DFT results

| Compound | Symmetry | Method | Calculated G0W0 band gap [eV] |
|---|---|---|---|
| Tl(BF4)F2 | P21 | G0W0 from r²SCAN | 4.99 |
| monoclinic Y2O2(SeO3) | P21/m | G0W0 from r²SCAN | 6.34 |
| Tl2AlTeI3 | P-1 | G0W0 from r²SCAN | 3.01 |
| monoclinic MgSnI4 | P2/c | G0W0 from r²SCAN | 3.59 |
| monoclinic Sc2SeS2 | C2/m | G0W0 from r²SCAN | 1.96 |
| trigonal BeTiN2 | P-3m1 | G0W0 from r²SCAN | 3.63 |
| tetragonal ZnInAlSe4 | I-4 | G0W0 from r²SCAN | 2.92 |
| AgGaSnS4 | I-4 | G0W0 from r²SCAN | 2.81 |